crystal  symmetry  case  functional  remark  defect formation energy [eV]
ZrSnS3Se  P3m1  point defect V_{Se} (q = 0), relative to the pure elements, supercell of 24 atoms  optB88-vdW  doubtful: it includes the strain energy of another functional's geometry  1.0
ReSTe  I-4m2  point defect Re_{i} (q = 0), relative to the pure elements, supercell of 24 atoms  PBE  doubtful: it includes the strain energy of another functional's geometry  4.8
GeSi11  P3m1  point defect H_{i} (q = 0), silicon-rich, 48 atoms/cell  PET-OMat-S (machine-learned potential)  -  1.4
Ge2Si  Pm  neutral O interstitial, 24-atom cell, Si-rich  PBE  doubtful  -2.7
ScInSi2O7  C2  neutral O vacancy (site 1 of 4), 33-atom cell, from the pure elements  MACE-MPA-0 (machine-learned potential)  -  6.1
Ba2PCl  R-3m  point defect V_{P} (q = 0), relative to the pure elements, supercell of 28 atoms  LDA  -  2.8
Rh6PbGe  P-6m2  point defect V_{Rh} (q = 0) (site 1 of 2), relative to the pure elements, supercell of 24 atoms  PET-OMat-S (machine-learned potential)  -  0.8
WMoSe3Te  P3m1  point defect Se_{Te} (q = 0) (next to 3 W), relative to the pure elements, supercell of 36 atoms  rev-vdW-DF2  -  -0.9
ordered Ge1.5Si1.5N4  Imm2  point defect N_{i} (q = 0), relative to the pure elements, supercell of 28 atoms  MACE-MPA-0 (machine-learned potential)  -  5.0
alpha-Zn3P2  P42/nmc  neutral H interstitial, 40-atom cell, P-rich  PBE  -  1.1
Pt3PdGeSi3  Pm  point defect Pt_{Pd} (q = 0), relative to the pure elements, supercell of 32 atoms  r2SCAN  doubtful: it includes the strain energy of another functional's geometry  -0.3
InGaSbBi  R3m  point defect V_{In} (q = 0), relative to the pure elements, supercell of 28 atoms  RPBE  -  1.2